A C atom (in C7H18NSi, which has no bond to the surface; bonded to 2 H, N and C; one of 2 alike) of reacted trimethyl(pyrrolidino)silane (turned into C7H18NSi (with H from the slab, with no bond to the surface)) on amorphous SiO2 with 4.1 OH groups/nm² (coverage 0.69 per nm²) was studied in PBEsol ΔSCF on r2SCAN+rVV10 geometries (remark: its lab check passed, but had no case like this; one small patch, and a learned potential made the glass; the surface is metastable, as it has a lower form; other products may be lower), where its carbon 1s ionisation energy referred to the adsorbate-free surface's vacuum level after calibration against a single measured line equals 291.68 eV.
Within DFT-r2SCAN, an O atom (bonded to 1 In and 2 Ga; 2.43 Å from the defect) at interstitial H (charge -1; as H on metal; nearest metals Zn at 1.8 Å, Ga at 1.8 Å, In at 2.1 Å, In at 2.7 Å and Zn at 3.1 Å) in InGaZnO4 with an amorphous structure (remark: not checked against measurements; a learned potential made the glass; usually not the lowest form at this charge; without the cell's charged background, about 0.2 eV higher per unit of positive charge; with the core hole its sign may differ) is found to have an initial-state O 1s binding energy relative to the average for oxygen in the defect-free film of -0.13 eV and an initial-state ΔBE(O 1s) vs. the same atom without the defect of -0.26 eV.